the transition state of the gas-phase protolysis Sc(Me-amd)3 + H2O2 → Sc(Me-amd)2(OOH) + HMe-amd (singlet path; HMe-amd: N,N'-dimethylacetamidine, Me-amd: N,N'-dimethylacetamidinate) was studied in ωB97X-D3(BJ), where its length of the forming H–N bond equals 1.38 Å and its Mayer bond order between the bond-forming H and N atoms equals 0.28.
the reactant complex of the gas-phase protolysis Ta((CH3)3CN)(N(CH3)2)3 + (CH3)2NNH2 → Ta(CH3N(CH3)NH)((CH3)3CN)(N(CH3)2)2 + HN(CH3)2 (multiplicity = 1) was studied in ωB97X-D3(BJ), where its d(H–N) for the bond formed by the reaction equals 2.41 Å and its MBO of the H–N bond that forms in the reaction equals 0.00.
the transition state of the gas-phase protolysis Mo(N(CH3)2)4 + N2H4 → Mo(N(CH3)2)3(NH2NH) + HN(CH3)2 (on the singlet potential energy surface) was studied in ωB97X-D3(BJ), where its length of the forming H–N bond equals 1.24 Å and its Mayer bond order between the bond-forming H and N atoms equals 0.49.